1. aqueous cleavage of the Si-B bond of SiH2(OH)-BH3⁻ (a cluster model of boron-doped silicon) by HF with H3O⁺, extra explicit H2O: 3, etchant: 1 mol/L, preassociated, pathway: direct, no adduct: LC-ωPBE-D3(BJ)/SMD//B3LYP-D4 (remark: this method missed its lab check) complexation free energy at 25 °C (reactant complex minus separated reactants) 8.2 kJ/mol, G(TS1) − G(separated reactants) for H transfer at 25 °C 64.2 kJ/mol, free energy of the intermediate before bond cleavage with respect to the isolated reactants at 25 °C -10.6 kJ/mol, Gibbs energy of the second transition state relative to the separated reactants (Si-F forms, Si-B breaks and 2 H transfers, 25 °C) 4.7 kJ/mol, ΔG of the product complex vs. separated reactants (25 °C) -87.3 kJ/mol
2. gaseous VCl3(NEt2)⁻, triplet, anion of: trichloro(diethylamido)vanadium: ωB97X-D3(BJ) zero-point energy 3.879 eV
3. isolated W adatom on Ru(0001) whose top layer contains Mg at a fraction of 1/4: PBEsol (remark: the same calculation in r2SCAN+rVV10 missed its lab check on metal adatoms; the added element's arrangement is assumed) adatom adsorption energy, E_ads = E(slab+atom) − E(slab) − E(atom) -8.080 eV
4. bare TiN(100), etch step *Ti + *NH2 + HCl(g) → *Ti-Cl + NH3(g) (HCl turning NH2 into NH3; once the site has reacted with 2 HCl), 1.16 nm² cell: RPBE//r2SCAN+rVV10 (remark: not checked against measurements; other bonds change too) minimum ΔE_rxn over the sites sampled (separated reactants → separated products) -1.41 eV
5. reaction Ti(CH2)(CH3)Cp2* → Ti(CH3)Cp2* + CH2* on Si-terminated C49-TiSi2(021) (axes a < c < b): rev-vdW-DF2 (remark: this method missed its lab check) transition-state energy relative to the adsorbed reactant 0.79 eV
6. nickel monosilicide (NiSi) (space group Pnma), free-standing (001) slab, 1.11 nm thick,, 16 atomic layers thick, terminated on each side by Si 0.59 Å above the next Ni plane before relaxation, ordered top-side Cl adsorption at 5.9×10¹⁴ atoms/cm², [010] transport at 300 K: PBEsol on rescaled r2SCAN geometries (remark: not checked against measurements) Sharvin conductance per unit width with EF shifted by -0.2 eV 7.68 G₀/nm, Sharvin conductance per unit width with EF shifted by -0.1 eV 8.28 G₀/nm, Sharvin conductance per unit width with EF shifted by +0.1 eV 7.80 G₀/nm, Sharvin conductance per unit width with EF shifted by +0.2 eV 7.46 G₀/nm
7. buckled-dimer Si₀.₅Ge₀.₅(100)p(2×2) surface without adsorbates, Cl atom (in BCl2; bonded to B; one of 2 alike) of reacted BCl3 (split into BCl2 (on Ge) and Cl (on Si)), surface concentration Γ = 0.82 nm⁻²: PBEsol ΔSCF on r2SCAN+rVV10 geometries (remark: not checked against measurements; one random arrangement of the alloy; other products may be lower) Cl 2p3/2 core-level shift (CLS) from the line of Cl bound to B in gas-phase BCl₃ -1.95 eV
8. reaction Zr(CH3CH(CH2)CH3)Cp2Cl* → Zr(CH3C(CH2)CH3)Cp2Cl* + H* on Al-terminated D023-ZrAl3(110): optB88-vdW//rev-vdW-DF2 (remark: the same calculation in rev-vdW-DF2 missed its lab check) transition-state energy relative to the adsorbed reactant 1.10 eV